Calculated properties

[r2SCAN+SOC] (100) BaLaS2F surface [P4/nmm, No. 129], film 6.3 angstroms in thickness: computed smallest direct gap = 0.760 eV
[HISS] gallium vanadium oxide GaVO4 [C2/m, No. 12]: computed smallest direct gap = 4.622 eV
[HSE06] Pb4S3Se [P21/m, No. 11]: computed smallest direct gap = 0.829 eV
[HSE06] (110) cubic ZnO2 surface, film 3.4 angstroms in thickness: computed smallest direct gap = 3.637 eV